DFT results

According to BEEF-vdW, monoclinic CuFe4NiPt3 (Cm) (remark: doubtful: it includes the strain energy of another functional's geometry) has an energy of mixing from Fe4Pt3Ni2 and Fe4Pt3Cu2 in the C2/m structure of -0.233 meV/atom.